We ran PW6B95-D3(BJ)//ωB97X-D3(BJ) on MoO2I2 + CH3OH → MoO(CH3O)(OH)I2 (addition, gas phase) (remark: not checked against measurements) and found that its reaction enthalpy at 298 K is -32.4 kJ/mol. When V_O defect in amorphous In-Zn oxide, In/Zn = 2/1 is calculated with HSE06 (relaxed in HSE06) (remark: a learned potential made the glass; not checked against measurements; the RPA puts such levels lower in energy; some of its traps are shallow in r2SCAN, and may ionise in a larger cell), the standard deviation over samples of the transition level (+2/0, between each charge's most stable site) is 0.15 eV. We ran optB88-vdW//rev-vdW-DF2 on the reaction Ir(C2H4)2(Cp)* → Ir(C2H4)(Cp)* + C2H4* on Ir(211) (remark: this method puts whole depositions too far uphill) and found that its reaction energy (each species adsorbed separately) is -1.82 eV. We ran a collision-limit estimate on r2SCAN-D4//PBE0-D3(BJ) on the gas-phase reaction BCl2(OMe) → BCl(OMe) + Cl (remark: not checked against measurements) and found that its log10 of an upper bound on the high-pressure rate constant in s⁻¹ (200 °C) is -36.8, its log10 of an upper bound on the high-pressure rate constant in s⁻¹ (300 °C) is -27.4 and its log10 of an upper bound on the high-pressure rate constant in s⁻¹ (400 °C) is -20.8. We ran r2SCAN+rVV10 on an Ir-for-In substitution in indium monophosphide (InP) and found that its Bader charge of the Ir atom (defect charge +2) is -0.12 e, its Bader charge of the Ir atom (defect charge +1) is -0.13 e, its Bader charge of the Ir atom (defect charge 0) is -0.18 e and its Bader charge of the Ir atom (defect charge -1) is -0.25 e. We ran r2SCAN-D4//ωB97X-D3(BJ) on gaseous CFCl2 (name: dichlorofluoromethyl radical) and found that its adiabatic ionization energy is 8.23 eV. We ran HSE06 hybrid DFT on polar orthorhombic (Pca21) HfO2 with La on 6.25% of the cation sites and compensating vacancies on 1.56% of the O sites (fully relaxed (zero stress), one Hf30La2O63 SQS realization, single ferroelectric domain, Voigt axes 1 ∥ long lattice vector and 3 ∥ P counted from fluorite) (remark: not checked against measurements) and found that its piezoelectric constant e33 is -1.37 C/m², its piezoelectric constant e31 is -1.96 C/m², its piezoelectric constant e32 is -1.50 C/m², its piezoelectric constant e15 is -0.42 C/m² and its piezoelectric constant e24 is 0.46 C/m². We ran PBEsol + Landauer transport on O on an interstitial site of the asymmetric 48.9° Σ51 grain boundary (1 -4 0)/(-10 -2 7) in bcc Mo (rank 10 among 121 sites, lowest MLIP energy first, solute density 0.81 nm⁻²) (remark: the same calculation in r2SCAN missed its lab check on pure metals' clean boundaries; the solute changed the boundary's structure) and found that its specific resistance added to the clean boundary's is 0.012 fΩ m², its specific resistance is 0.993 fΩ m², its mean electron reflection probability (incident from the (1 -4 0) grain) is 56.6 %, its mean electron reflection probability (incident from the (-10 -2 7) grain) is 54.3 % and its Landauer conductance per area is 0.5581 ×10¹⁵ S/m². When cyclo[BBB]* ring opening to BBB* over Rh(211) is calculated with harmonic transition-state theory on RPBE//rev-vdW-DF2 (remark: the surface itself rearranges; the saddle has no imaginary mode on a rigid slab; the barrier may be too low, as DFT didn't follow the whole path), the log10 of the backward rate constant in s⁻¹ (300 °C) is 2.6. We ran TASK on BaAg5 in P6/mmm (remark: not checked against measurements) and found that its product ρλ of resistivity and mean free path (constant mean free path, along a) is 24.0 ×10⁻¹⁶ Ω m², its product ρλ of resistivity and mean free path (constant mean free path, along c) is 8.46 ×10⁻¹⁶ Ω m² and its product ρλ of resistivity and mean free path (constant mean free path, averaged over directions) is 14.9 ×10⁻¹⁶ Ω m². When the gas-phase reaction SiF3(SMe) → SiF3 + SMe is calculated with ωB97M(2)//PBE0-D3(BJ) (remark: not checked against measurements), the bond dissociation enthalpy at 298 K is 389.4 kJ/mol. We ran HSE06 on r2SCAN+rVV10 geometries on antipolar orthorhombic (Pbca) Hf0.5Zr0.5O2 with Cd on 3.12% of the cation sites and compensating vacancies on 1.56% of the O sites (stress-free, one quasi-random Zr16Hf15CdO63 cell) (remark: not checked against measurements) and found that its energy relative to the polar Pca21 phase is -9.3 meV per formula unit. When the 10 non-hydroxyl O atoms (those within 4 Å of the defect) at interstitial H (charge +1; as a hydroxyl; nearest metals Ga at 2.4 Å, In at 2.7 Å, Zn at 2.9 Å, In at 2.9 Å and Zn at 3.2 Å) in low-density amorphous structure of InGaZnO4 at 4.75 grams per cubic centimetre is calculated with r2SCAN meta-GGA (remark: not checked against measurements; a learned potential made the glass; without the cell's charged background, about 0.2 eV higher per unit of positive charge), the mean initial-state O 1s binding-energy shift (relative to the same atoms without the defect) is 0.27 eV. When one NO molecule in a-C:H with a hydrogen content of 36 at.% (simulation cell C96H54) is calculated with transition-state theory on r2SCAN on r2SCAN+rVV10 geometries (remark: not checked against measurements; the glass is a bond-switching model; the search can miss sites where the gas takes an electron or reacts; uncertain by an order of magnitude or more; a real film may be far more permeable; in some cells a lower path may be missing, or the barrier is only a lower bound for its path, or the gas reacts beyond the saddle), the log10 of the permeability in mol/(m s Pa) (dilute gas, 200 °C, median over 5 cells) is -32.0 and the log10 of the permeability in mol/(m s Pa) (dilute gas, 400 °C, median over 5 cells) is -27.1. We ran one-shot HSE06 on r2SCAN+rVV10 orbitals and geometries on an unsupported (101) nanosheet comprising 8 cationic layers of orthorhombic Pbcn-ZrO2 (Miller indices referred to a 5.0 × 5.6 × 5.2 Å cell, 2 H2O adsorbed per 41 Å² surface cell on each side) (remark: not checked against measurements; the Pbcn crystal isn't quite a minimum; it may have no barrier to the lower form; sensitive to the arrangement of H; only metastable; the k-mesh can miss a band edge) and found that its electron affinity (from the bulk band edge, mean of both faces) is 1.48 eV. We ran r2SCAN meta-GGA on gallium sesquioxide (Ga2O3) in C2/m (β-Ga2O3 structure, b < c < a, β = 104°, (100)[010] shear, other stress components relaxed) (remark: past the first instability in r2SCAN) and found that its strain energy (at 15.8% shear strain) is 81.2 meV/atom.